{"formula": "Ti6WFe5", "sg": "Immm", "xc": "r2SCAN with spin–orbit coupling", "m_L(W) with spins along the a direction [μ_B]": -0.002, "orbital moment per W atom (M ∥ c) [μ_B]": -0.005}
{"formula": "IrPt2Al3", "sg": "P4/mmm", "case": "193Ir Mössbauer spectrum", "xc": "r²SCAN", "quadrupole splitting ΔE_Q of Ir [mm/s]": 2.34, "zz component of the Ir electric-field-gradient tensor in its principal axis system [×10²¹ V/m²]": 15.2, "EFG asymmetry parameter η at the Ir site": 0.00}
{"formula": "Ba3SiO5 (tribarium silicate)", "sg": "I4/mcm", "case": "T/K = 300", "xc": "r²SCAN", "50% thermal conductivity accumulation frequency [1/cm]": 83}
{"formula": "AgPtLa3", "sg": "P-1", "xc": "r²SCAN", "zz component of the Pt electric-field-gradient tensor in its principal axis system [×10²¹ V/m²]": 16.0, "EFG asymmetry parameter η at the Pt site": 0.15}